First-principles data

At the r²SCAN on r²SCAN+rVV10 geometries level, a C atom (bonded to O and W; one of 5 alike) of intact adsorbed W(CO)6 on 0.5 ML O(3-fold hollow)/Mo(110)-(2×1) (surface concentration Γ = 0.89 nm⁻²) (remark: at best metastable, as a reacted form is lower; a charge-transfer final state, so the main line may lie higher) shows a Bader charge on C in the core-hole state, including the charge of the hole of 0.20 e and an adsorbate Bader electron gain in the core-hole state (overstates charge transfer) of 0.85.
According to r²SCAN on r²SCAN+rVV10 geometries, a C atom (in C4H10O3P; bonded to 3 H and C) of reacted BuPO3H2 (split into C4H10O3P (on Zr) and H (on O)) on hydroxylated monoclinic ZrO2(-111) surface (4.5 bridging OH/nm²) (surface concentration Γ = 0.75 nm⁻²) (remark: other products may be lower) has a ground-state Bader charge of C of 0.00 e, a Bader charge on C in the core-hole state, including the charge of the hole of -1.06 e and an adsorbate Bader electron gain in the core-hole state (overstates charge transfer) of 0.07.
At the r²SCAN on r²SCAN+rVV10 geometries level, a C atom (in C5H5Ru; bonded to H, 2 C and Ru; one of 5 alike) of the adsorbed product of the step O-H* + RuCp2 → O-Ru(C5H5)* + CpH on (101) face of alpha-cristobalite SiO2 carrying 4.9 hydroxyls per square nanometre as single silanols (surface concentration Γ = 0.61 nm⁻²) (remark: the product may have lower forms) shows a ground-state Bader charge of C of -0.06 e, a Bader charge on C in the core-hole state, including the charge of the hole of -1.16 e, an adsorbate Bader electron gain in the core-hole state (overstates charge transfer) of 0.16 and a range of initial-state C 1s core-level shifts among like atoms (max − min) of 0.18 eV.
According to r²SCAN on r²SCAN+rVV10 geometries, a C atom (in C2H6Al; bonded to 3 H and Al, and to Hf of the surface) of reacted AlMe3 (split into C2H6Al (on Hf and O) and CH3 (on Hf)) on clean (001)-oriented monoclinic HfO2 surface (surface concentration Γ = 0.95 nm⁻²) (remark: the surface is metastable, as it has a lower form; other products may be lower) has a ground-state Bader charge of C of -0.70 e, a Bader charge on C in the core-hole state, including the charge of the hole of -1.39 e and an adsorbate Bader electron gain in the core-hole state (overstates charge transfer) of 0.21.